HSE06 predicts that W4Mo4Cr in Fmmm, orthorhombic has an electronic density of states near the Fermi level (within about 0.2 eV) of 0.425 states/eV per atom.

r²SCAN gives a neutral Zn monovacancy (V_Zn) (site 1 of 2) in PdZn3 in I4/mmm, tetragonal (36-atom cell) an electronic density of states near the Fermi level (within about 0.4 eV) of 0.252 states/eV per atom.

r2SCAN+SOC predicts that Sb replacing Se (Sb_Se) (next to 4 Ca and 1 Sn) in Ca2SnSe4 in Pbam, orthorhombic (1 in 16) (remark: doubtful: it includes the strain energy of another functional's geometry) has an energy of substitution of 3.19 eV.

HSE06 predicts that Ge substituting for Ga in Zr6FeGa2 in P-62m (1 in 6) has an electronic density of states near the Fermi level (within about 0.4 eV) of 0.783 states/eV per atom.

PET-MAD-S 1.6 (machine-learned potential) predicts that InAl5As6 in Pm has a transverse elastic wave velocity in the polycrystal of 3.003 km/s and a Debye temperature derived from elastic moduli of 345.9 K.

rev-vdW-DF2 gives Hg substituting for Al (11-fold site) in δ-Al3Ni2 in P-3m1 (1 in 18) (remark: doubtful: it includes the strain energy of another functional's geometry) an energy of substitution of 1.68 eV.

PBEsol gives Ba4SnF10(100) surface in I4/m, tetragonal (9.6 Å film) a computed Eg^dir of 3.001 eV.

HSE06 predicts that Rh4NiSi2(0001) surface in R-3m, rhombohedral (13.1 Å film) has a computed electronic band gap of 0.00 eV.

HSE06 gives a neutral Sc monovacancy (V_Sc) in Sc2MoGa5 in I4mm, tetragonal (32-atom cell) an electronic density of states near the Fermi level (within about 0.4 eV) of 0.270 states/eV per atom.

r²SCAN predicts that ZrNi5Pt3 in Imm2, orthorhombic has a net spin moment of 0.36 μB per atom.

r²SCAN predicts that RuCuAl3(110) surface in I4mm, tetragonal (6.6 Å film) (remark: doubtful) has an electronic density of states near the Fermi level (within about 0.2 eV) of 0.363 states/eV per atom.

MACE-MPA-0 (machine-learned potential) gives Ba2SrPbO5 in P-42m a V/N of 20.9 Å3/atom.

PBEsol predicts that C replacing P (C_P) in ordered AlP0.25As0.25Sb0.5 in Amm2, orthorhombic (1 in 4) has a computed widest gap in the density of states around EF of 0.218 eV and a computed gap between the highest occupied and lowest unoccupied levels of 0.000 eV.

optB88-vdW predicts that Co replacing Li (Co_Li) in elpasolite K2LiAlH6 (1 in 4) has a M_tot per cell of 2 μ_B and a maximum site-projected spin moment of 1.685 μ_B.

MACE-MPA-0 (machine-learned potential) gives GaGeO3 in P-31m, trigonal a V/N of 13.0 Å3/atom.

PBEsol gives neutral antisite Tl on the Te sublattice (Tl_Te) (site 2 of 2) in Tl2Cu2GeTe4 in Fmm2, orthorhombic (36-atom cell, from the pure elements) a formation energy E_f of 0.95 eV.

r2SCAN+D3(BJ) gives V4ZnAlC2 in P-6m2 (remark: doubtful: it includes the strain energy of another functional's geometry) a formation energy of -0.53 eV per atom.

HSE06 gives Li2S(010) surface in Pnma, orthorhombic (7.5 Å film) an electron affinity χ of 1.44 eV.

HISS+SOC gives an atomically thin sheet of ZrSn2S6 in P-31m, trigonal (1 layer) a computed Eg^dir of 2.426 eV.

WC predicts that Rb2NbCl6(111) surface in Fm-3m, cubic (5.7 Å film) (remark: doubtful: it includes the strain energy of another functional's geometry) has a surface energy of 0.08 J/m².

r²SCAN predicts that PdCuZn2 in P4/mmm, tetragonal has an electronic density of states near the Fermi level (within about 0.4 eV) of 0.316 states/eV per atom.

HSE06 predicts that TiTaSn4 in I4/mcm has an electronic density of states near the Fermi level (within about 0.4 eV) of 0.437 states/eV per atom.

r2SCAN+rVV10 predicts that a neutral Se monovacancy (v_Se) (next to 2 Mn and 2 V) in VMn2Se3 in Pm, monoclinic (24-atom cell) has a M_tot per cell of 0.089 μ_B and a maximum site-projected spin moment of 4.008 μ_B.

r²SCAN predicts that an atomically thin sheet of Hf2TiS5Se has an electron affinity χ of 5.52 eV.